formula & space group & method & remark & ΔE$_{mix}$ vs. C2 CdI$_3$ and C2 CdCl$_3$ [meV/atom] \\
\hline
monoclinic Cd$_2$I$_3$Cl$_3$ & C2, monoclinic & AM05 & doubtful: it includes the strain energy of another functional's geometry & -47.76 \\
CdI2Cl & C2 & HSE & doubtful: the cell and its end members may not have kept one structure & 38.52 \\